{"formula": "ZnGaCl4", "sg": "P-1", "xc": "r2SCAN + SOC", "valence spin splitting [meV]": 0.00, "valence spin splitting coefficient α [eV Å]": 0.00, "conduction spin splitting [meV]": 0.00, "conduction spin splitting coefficient α [eV Å]": 0.00}
{"formula": "monoclinic Rb2ThMo3O12 (rubidium thorium molybdenum oxide)", "sg": "C2/c", "xc": "r2SCAN + SOC", "valence spin splitting [meV]": 0.00, "valence spin splitting coefficient α [eV Å]": 0.00, "conduction spin splitting [meV]": 0.00, "conduction spin splitting coefficient α [eV Å]": 0.00}